HSE predicts that an O vacancy with added N near the interface of amorphous HfO2 on amorphous InGaZn4O7 (0.9 Å into the amorphous InGaZn4O7 from interface 2) (remark: one site in one model; a metastable level; the glass itself may hold the carrier; this method missed its lab check) has a trap energy E_T − E_V for the 0/-1 transition, with respect to the a-InGaZn4O7 valence band of 1.53 eV.
DLPNO-CCSD(T)/CBS//B3LYP-D4 plus ωB97M-V/SMD solvation with no outer waters gives [Au(H2O)4]^3+ + NO3^- <=> [Au(NO3)(H2O)3]^2+ + H2O (aqueous) (ligand, in any protonation state: nitrate) (remark: the same calculation in ωB97M-V/SMD missed its lab check; the method's mean absolute error on like measurements is 9.5 log units) a decadic logarithm of the complexation constant at 25 °C of 14.6.